DFT results

GeSb2Se4, sheet | DFT-r2SCAN (remark: doubtful) | IP: 4.91 eV
Cl3In, sheet | DFT (LDA) | IP: 8.25 eV
AlCl6Sc, sheet | DFT (LDA) | IP: 8.20 eV
Sn2SeTe, sheet | DFT-r2SCAN | IP: 4.42 eV
Mo2S2SeTe, sheet, biaxial strain ε_∥ = +2.4% | DFT (LDA) (remark: doubtful) | IP: 5.91 eV
Cl2Zn, sheet, biaxial strain ε_∥ = +1.5% | DFT-PBEsol | IP: 7.82 eV
Cl2Cu, sheet, +2.4% in-plane uniaxial strain perpendicular to the shortest lattice vector | r2SCAN+D4 | IP: 7.10 eV
AmOBr, sheet | DFT-HSE06 | IP: 6.58 eV
InScSnTe4, sheet | DFT-HSE06 (remark: doubtful) | IP: 4.94 eV
Bi2BrClO2, sheet | DFT-PBEsol (remark: doubtful) | IP: 7.27 eV
ordered Sn0.5Ge0.5O2, sheet | PBEsol+D3 | IP: 8.39 eV
MoS3SeW, sheet | WC (remark: doubtful) | IP: 5.92 eV
Ga2Si2P3Br3, sheet | mTASK (remark: doubtful) | IP: 6.22 eV
ordered SnS0.5Se0.5, sheet | HSE06@PBE | IP: 4.46 eV
I3In, sheet | DFT (LDA) | IP: 6.38 eV
SnSe, sheet, +1.5% biaxial strain in its plane | DFT-r2SCAN (remark: doubtful: it relaxed to a cell whose proportions differ from the given one's by over 8%) | IP: 4.90 eV
Pt2SSe3, sheet, on the lattice of Ge2SSe3 | HSE03 (remark: doubtful) | IP: 6.12 eV
InSe, sheet, uniaxial ε = +0.8% along the shortest lattice translation | DFT-PBEsol | IP: 5.99 eV
B2NSb, sheet, biaxial strain ε_∥ = +1.5% | LAK | IP: 4.64 eV
SnMgSSe, sheet | vdW-DF-cx (remark: doubtful) | IP: 5.84 eV
WMoO6, sheet | DFT-PBEsol (remark: doubtful) | IP: 8.82 eV
InSiTe3, sheet | DFT-PBEsol | IP: 5.23 eV
B3GaN2P2, sheet, uniaxially strained in-plane by +2%, normal to a shortest lattice vector, remaining dimensions unchanged | DFT-HSE06 (remark: doubtful) | IP: 5.78 eV
INZr, sheet, cell parameters taken from UNI | PBEsol+SOC | IP: 5.72 eV
BiInSnTe4, sheet, ε_xx = +3%, other strain components zero, x ∥ shortest lattice vector | AM05 (remark: doubtful) | IP: 5.07 eV
CdBr2, sheet | DFT-r2SCAN | IP: 7.64 eV
CrOCl, sheet | DFT-r2SCAN | IP: 6.50 eV
HfSSe, sheet | DFT (LDA) (remark: doubtful) | IP: 6.61 eV
SSe3SnZr, sheet, -1% in-plane uniaxial strain perpendicular to the shortest lattice vector | DFT-r2SCAN (remark: doubtful) | IP: 6.24 eV
GeSc2Se4, sheet | TASK (remark: doubtful) | IP: 5.06 eV
Ga4S2SeTe, sheet, uniaxial ε = -1.5% along the shortest lattice translation | DFT-PBEsol (remark: doubtful) | IP: 5.38 eV
S2W, sheet, biaxial strain ε_∥ = +1% | DFT (LDA) | IP: 5.98 eV